DFT results

LiZn, (111)-oriented film, thickness t ≈ 14 Å
functional: LDA
density of states within about 0.2 eV of the Fermi level: 0.407 states/eV per atom

rhombohedral Bi(11-20) surface [No. 166], film 9.2 angstroms in thickness
functional: GGA-PBEsol
remark: doubtful
density of states within about 0.2 eV of the Fermi level: 0.231 states/eV per atom

Li2Pt(11-20) surface [No. 191], film 6.3 angstroms in thickness
functional: PBE+SOC
density of states within about 0.2 eV of the Fermi level: 0.329 states/eV per atom

LaAl2Pb2 [P-3m1], (10-11) surface, 7.3 Å film
functional: GGA-PBE
density of states within about 0.2 eV of the Fermi level: 0.538 states/eV per atom

Ga-I(010) surface, film 7.7 angstroms in thickness
functional: LDA
remark: doubtful
density of states within about 0.2 eV of the Fermi level: 0.441 states/eV per atom

GaSnTe2 [No. 123]
functional: rev-vdW-DF2
density of states within about 0.2 eV of the Fermi level: 0.547 states/eV per atom
mean Fermi velocity: 5.990 10⁵ m/s

TiNiSi2 [Pmmn]
functional: GGA-PBEsol
density of states within about 0.2 eV of the Fermi level: 0.339 states/eV per atom

CoCuFe2 [No. 47]
functional: LDA
remark: doubtful
density of states within about 0.2 eV of the Fermi level: 0.982 states/eV per atom
mean Fermi velocity: 2.734 10⁵ m/s
spin polarisation near the Fermi level: -8.77 %

Pd [No. 225]
functional: r²SCAN+SOC
density of states within about 0.2 eV of the Fermi level: 2.002 states/eV per atom
mean Fermi velocity: 2.880 10⁵ m/s

ordered Ta0.5Nb0.5(010) surface [No. 65], film 4.6 angstroms in thickness
functional: GGA-PBEsol
density of states within about 0.2 eV of the Fermi level: 1.343 states/eV per atom

MoN2Ti2V(100) surface [No. 44], film 8.0 angstroms in thickness
functional: r²SCAN
density of states within about 0.2 eV of the Fermi level: 0.810 states/eV per atom

rock-salt NTi(001) surface [No. 225], film 18.9 angstroms in thickness
functional: LDA
density of states within about 0.2 eV of the Fermi level: 0.395 states/eV per atom

C2SiW [No. 160]
functional: WC
density of states within about 0.2 eV of the Fermi level: 0.392 states/eV per atom
mean Fermi velocity: 3.470 10⁵ m/s

GePb3Sn2 [No. 44]
functional: GGA-PBEsol
density of states within about 0.2 eV of the Fermi level: 0.194 states/eV per atom

Ni3Sn(0001) surface [No. 194], film 8.4 angstroms in thickness
functional: GGA-PBEsol
remark: doubtful
density of states within about 0.2 eV of the Fermi level: 0.913 states/eV per atom

Al2Pd3(110) surface [No. 139], film 6.5 angstroms in thickness
functional: GGA-PBE
remark: doubtful
density of states within about 0.2 eV of the Fermi level: 0.523 states/eV per atom

PtSeTe [No. 156]
functional: GGA-PBE
density of states within about 0.2 eV of the Fermi level: 0.322 states/eV per atom
mean Fermi velocity: 5.047 10⁵ m/s

ordered Ge0.5SiSn0.5C(100) surface [No. 44], film 4.7 angstroms in thickness
functional: r²SCAN
density of states within about 0.2 eV of the Fermi level: 0.323 states/eV per atom

C54 Si2Ti(001) surface, film 6.4 angstroms in thickness
functional: GGA-PBEsol
density of states within about 0.2 eV of the Fermi level: 0.875 states/eV per atom

AlCu(11-20) surface [No. 166], film 6.9 angstroms in thickness
functional: GGA-PBEsol
density of states within about 0.2 eV of the Fermi level: 0.376 states/eV per atom

TaGe2 [P6222], (0001) surface, 4.5 Å film
functional: GGA-PBEsol
density of states within about 0.2 eV of the Fermi level: 0.603 states/eV per atom

Ni2InSb [Pmn21], (010) surface, 6.1 Å film
functional: GGA-PBEsol
density of states within about 0.2 eV of the Fermi level: 0.785 states/eV per atom

CrB-type GeY(110) surface, film 12.0 angstroms in thickness
functional: GGA-PBEsol
density of states within about 0.2 eV of the Fermi level: 0.656 states/eV per atom

AsFeNa(100) surface [No. 129], film 5.8 angstroms in thickness
functional: GGA-PBEsol
remark: doubtful
density of states within about 0.2 eV of the Fermi level: 1.212 states/eV per atom